Simulation summary

Within DFT (r2SCAN), MgCoIn in Pmmm, #47 is found to have a plasmonic quality −ε1/ε2 at 633 nm of 0.19, a sunlight absorbed by an opaque piece of 42 %, a daylight through a 10 nm film of 25 %, a width of hyperbolic range of 0.00 eV and a mean interband ε2 from 800 to 2500 nm of 31.

Sn6Te3Se2S in C2/m, #12 was studied in r2SCAN+rVV10, where its plasmonic quality −ε1/ε2 at 633 nm equals 0.08, its sunlight absorbed by an opaque piece equals 36 %, its daylight through a 10 nm film equals 10 %, its width of hyperbolic range equals 0.00 eV and its mean interband ε2 from 800 to 2500 nm equals 29.